## KMgSb [P4/nmm], (100) surface, 19.4 Å film
r2SCAN+rVV10 results
IP: 3.83 eV

## GeSSe [P3m1, no. 156], ultrathin sheet, number of layers: 1
DFT-LDA results
remark: doubtful
E_vac − E_CBM: 6.20 eV

## NbW2Si6 [Fmmm]
PET-OMAD-S (machine-learned potential) results
remark: without LO-TO splitting
highest Γ-point phonon frequency: 397 cm-1

## Janus SnSSe, ultrathin sheet, 3 monolayers
DFT-LDA results
remark: doubtful
IP: 6.49 eV

## In2AlGaP2As2 [Fmm2], Sn substituting for Al, 1 in 4
r2SCAN+rVV10 results
remark: doubtful: it includes the strain energy of another functional's geometry
substitutional energy: 1.96 eV

## (100)-oriented TiGaSb surface [Fdd2, no. 43], slab thickness = 6.6 Å
PET-OMat-S (machine-learned potential) results
surface energy per unit area: 1.08 J m⁻²

## TiRuO4 [Cmmm, no. 65]
DFT (PBEsol) results
net spin moment: 0.18 μB per atom

## (10-10)-oriented wurtzite GaAs surface [P6_3mc, no. 186], slab thickness = 10.4 Å
DFT-LDA results
E_vac − E_CBM: 4.07 eV
lab value: GaAs (F-43m): electron affinity 4.07 eV (p-type)

## Ru [Fm-3m], (001) surface, 9.4 Å film
DFT (PBEsol) results
density of states within about 0.2 eV of the Fermi energy: 1.471 states/eV per atom

## ordered CdSe0.25S0.75 [P-43m, no. 215]
Stillinger-Weber (force field) results
mean atomic volume: 25.5 Å³ per atom

## LaGaAl, (100)-cut slab, around 13 Å in thickness, indices relative to the ordered structure's axes, outermost Al exchanged for Sn
LDA (VWN) results
density of states within about 0.2 eV of the Fermi energy: 0.942 states/eV per atom

## ZnTe [F-43m, no. 216], As at the Te position, 1 in every 16 substituted
PET-MAD-S 1.6 (machine-learned potential) results
substitutional energy: 1.02 eV